Simulation summary

compound, space group, case, theory, remark, result
monoclinic ordered Hf₀.₅Zr₀.₅O₂ (1 0 0) surface, P2₁, 5.1 Å slab, r²SCAN, -, surface energy 1.68 J/m2
monoclinic TaW (1 0 0) surface, C2/m, 11.2 Å slab, r²SCAN, -, work function 4.04 eV
trigonal Au₅CuSn₆, P-3m1, "neutral vacant gold site (site 3 of 3), relative to the pure elements, supercell of 36 atoms", r2SCAN+rVV10, -, formation energy 0.48 eV
monoclinic ordered NiGe₀.₅Si₀.₅, P2₁/m, -, GGA-PBE, -, density of states within about 0.2 eV of the Fermi level 0.316 states/eV per atom
orthorhombic palladium diselenide, -, -, optB88-vdW, "doubtful: the average over energy may be far from the value at the Fermi level itself, and can even change the other way", density of states within about 0.4 eV of the Fermi level 0.588 states/eV per atom
tetragonal PbSiGe₂, P-4m2, "boron dopant on a silicon site, 1 out of 8", r²SCAN, doubtful: it includes the strain energy of another functional's geometry, substitution energy 1.06 eV
orthorhombic NbVO₄, Cmmm, -, GGA-PBEsol, -, calculated band gap 0.00 eV
orthorhombic In₃PAsSb (1 0 0) surface, Imm2, 8.7 Å slab, DFT-LDA, -, electron affinity 4.35 eV
tetragonal ordered AlSb₀.₅P₀.₅, P-4m2, -, GGA-PBEsol, -, volume 24.5 Å³/atom
trigonal tantalum disilicide, P3₁12, "nickel dopant on a silicon site, 1 out of 18", GGA-PBE, -, density of states within about 0.4 eV of the Fermi level 0.319 states/eV per atom
tetragonal Fe₇Co, I4/mmm, biaxially strained by -2.4% in the (001) plane, GGA-PBE, -, density of states within about 0.4 eV of the Fermi level 0.852 states/eV per atom; spin polarisation near the Fermi level 18.28 %; largest spin moment on one atom 2.328 μB
monoclinic TaMnGe₄ (1 0 0) surface, C2/m, 4.1 Å slab, DFT-LDA, -, work function 4.70 eV
trigonal HfOTe, P3m1, "nitrogen dopant on an oxygen site, doped with 25% nitrogen", AM05, -, density of states within about 0.4 eV of the Fermi level 0.140 states/eV per atom
Cd2SnO4, Pbam, "(010) surface, 14.9 Å film", HSE06@PBE, -, calculated band gap 1.90 eV
PtNiSi2, Pmc21, "(110) surface, 9.0 Å film", GGA-PBE, -, mean distance to the nearest neighbour 2.319 Å; distance between the film's outermost nuclei 7.729 Å; shortest distance between two atoms 2.249 Å
hexagonal ZrSiC₂ (10-10) surface, P6₃mc, 14.3 Å slab, GGA-PBE, -, electron affinity 2.99 eV
ZrRuN2, R-3m, -, GGA-PBE, -, formation energy -0.72 eV/atom
HfGeW2O10, Pmm2, -, GGA-PBE, doubtful: the cell and its end members may not have kept one structure, energy of mixing from HfWO5 and GeWO5 in the Pmma structure -15.49 meV/atom
orthorhombic SrNi₂As₂, Fmmm, -, GGA-PBE, -, density of states within about 0.4 eV of the Fermi level 0.649 states/eV per atom
tetragonal ordered Zr₀.₅Ti₀.₅O₂ (1 0 0) surface, I-4m2, 7.7 Å slab, MACE-MPA-0 (machine-learned potential), -, surface energy 0.54 J/m2
beta-gallium(II) sulfide, P6₃/mmc, "lead dopant on a gallium site, +1% (0001) epitaxial strain, dopant fraction 1/16", AM05, doubtful: it includes the strain energy of another functional's geometry, substitution energy 2.11 eV
ZrTiTe4, P2/m, "sheet, 1 layer", DFT-LDA, -, work function 5.13 eV
TaFe, Pm-3m, -, GGA-PBE, -, "density of states within about 0.4 eV of the Fermi level 0.807 states/eV per atom; spin polarisation near the Fermi level 58.19 %; largest spin moment on one atom 1.167 μB; Drude plasma energy (mean over directions) 5.620 eV; resistivity times mean free path, ρλ (mean over directions) 7.786 10⁻¹⁶ Ω m²; energy of mixing from Ta and Fe in the Im-3m structure -176.1 meV/atom"
nevskite (bismuth monoselenide), P-3m1, "nitrogen dopant on a selenium site (site 1 of 3), 1 out of 18", B3LYP, -, calculated gap between filled and empty levels 0.000 eV